Simulation summary

formula	space group	case	theory	result
Co2Hf2InIr2Pb	P-4m2, #115	-	OFR2	density of states within about 0.2 eV of the Fermi level 0.316 states/eV per atom; spin polarisation near the Fermi level 51.15 %; largest spin moment on one atom 1.490 μB
Ce2HfN2S2	I4/mmm, #139	-	PBEsol	density of states within about 0.2 eV of the Fermi level 1.910 states/eV per atom; spin polarisation near the Fermi level 90.01 %; largest spin moment on one atom 0.875 μB
MgNiGe2	Cmcm	-	r2SCAN+rVV10	density of states within about 0.2 eV of the Fermi level 0.299 states/eV per atom
MnPbSc	P4/nmm, #129	with the lattice vectors of ScMnGe	LDA	density of states within about 0.2 eV of the Fermi level 0.708 states/eV per atom; spin polarisation near the Fermi level -20.24 %; largest spin moment on one atom 1.951 μB; magnetocrystalline anisotropy (positive for an easy axis) 0.596 meV/atom; magnetocrystalline anisotropy per volume (positive for an easy axis) 6.169 MJ/m³; orbital moment of the most magnetic element 0.033 μB
Cu5La	F-43m, #216	with the lattice vectors of LaAg5	AM05	density of states within about 0.2 eV of the Fermi level 0.705 states/eV per atom
Co6PdRu	Pmm2, #25	-	LDA	density of states within about 0.2 eV of the Fermi level 1.174 states/eV per atom; spin polarisation near the Fermi level -11.27 %; largest spin moment on one atom 1.588 μB
Hf4Si2CP	P-3m1	-	revTPSS	density of states within about 0.2 eV of the Fermi level 0.412 states/eV per atom
Au	Fm-3m	-0.75% biaxial strain in the (111) plane	AM05	density of states within about 0.2 eV of the Fermi level 0.290 states/eV per atom; mean Fermi velocity 13.24 10⁵ m/s